Computed values

With HSE, we obtain for Ag replacing Sb (Ag_Sb) in orthorhombic Sb2Se3 (4c site, 6-fold coordinated by selenium, average site–Se distance 2.95 Å) (remark: this charge state isn't settled) a shortest Ag–Se bond length, q = +2 of 2.61 Å, an off-centre displacement of the Ag atom at charge +2 of 0.84 Å, a shortest Ag–Se bond length, q = +1 of 2.66 Å, an off-centre displacement of the Ag atom at charge +1 of 0.52 Å, a shortest Ag–Se bond length, q = 0 of 2.70 Å and an off-centre displacement of the Ag atom at charge 0 of 0.97 Å.